First-principles data

tetragonal Ga6 La1 (1 0 0) [P4/nbm, tetragonal] by r2SCAN → workfunction 3.9 eV
rhombohedral Co1 Fe6 Ge1 (01-15) [R-3m, rhombohedral] by r2SCAN → workfunction 4.2 eV
Fe3Ni4Al8 [Pm-3m], (211) surface by r2SCAN → workfunction 4.7 eV
tetragonal Ge10 Ir4 Lu5 (1 0 0) [P4/mbm, tetragonal] by r2SCAN → workfunction 4.3 eV